Calculated properties

Q: What does HSE06 on r²SCAN geometries give for the metal atom (of those within 4 Å) whose 1s level changes most at an O vacancy (charge +2) in amorphous In-Ga-Zn oxide (In:Ga:Zn = 1:1:4) (remark: such values missed their lab check; a learned potential made the glass; some sites include a lasting rearrangement of the glass)?
A: The absolute ⁶⁷Zn C_Q (mean of 17 sites where that metal is Zn) is 47.0 MHz, the smallest absolute ⁶⁷Zn NQCC (C_Q) of 17 sites with Zn in that position is 19.3 MHz, the ⁶⁷Zn NMR quadrupolar coupling magnitude abs(C_Q), highest of 17 Zn sites is 56.1 MHz, the SD (1σ) of abs(C_Q) for ⁶⁷Zn over 17 Zn sites is 10.6 MHz and the mean magnitude of the nuclear quadrupole coupling constant C_Q of ⁶⁷Zn over the 13 sites bonded to 3 O is 51.4 MHz.

Q: What does r²SCAN give for the nearest metal to an H on metal at interstitial H (charge -1) in gallium zinc oxide (amorphous, 1 Ga per 5 Zn) (remark: such values missed their lab check; a learned potential made the glass; some sites include a lasting rearrangement of the glass; most sites probably have a lower form)?
A: The absolute ⁶⁷Zn C_Q (mean of 26 sites where that metal is Zn) is 19.9 MHz, the smallest absolute ⁶⁷Zn NQCC (C_Q) of 26 sites with Zn in that position is 4.3 MHz, the ⁶⁷Zn NMR quadrupolar coupling magnitude abs(C_Q), highest of 26 Zn sites is 40.7 MHz, the SD (1σ) of abs(C_Q) for ⁶⁷Zn over 26 Zn sites is 8.9 MHz, the mean abs(C_Q) of ⁶⁷Zn over 23 sites coordinated by 3 O and 1 H is 20.6 MHz and the mean abs(C_Q) of ⁶⁷Zn over 3 sites coordinated by 4 O and 1 H is 14.3 MHz.

Q: What does r²SCAN give for the metal atom (of those within 4 Å) whose 1s level changes most at an O vacancy (charge +2) in amorphous In-Ga-Zn oxide (In:Ga:Zn = 2:3:1) (remark: such values missed their lab check; a learned potential made the glass; some sites include a lasting rearrangement of the glass)?
A: The absolute ⁶⁷Zn C_Q (mean of 4 sites where that metal is Zn) is 22.8 MHz, the smallest absolute ⁶⁷Zn NQCC (C_Q) of 4 sites with Zn in that position is 17.3 MHz, the ⁶⁷Zn NMR quadrupolar coupling magnitude abs(C_Q), highest of 4 Zn sites is 26.7 MHz, the SD (1σ) of abs(C_Q) for ⁶⁷Zn over 4 Zn sites is 4.1 MHz, the absolute ⁷¹Ga C_Q (mean of 18 sites where that metal is Ga) is 24.2 MHz and the minimum absolute ⁷¹Ga quadrupolar coupling constant C_Q among 18 sites where that atom is Ga is 6.1 MHz.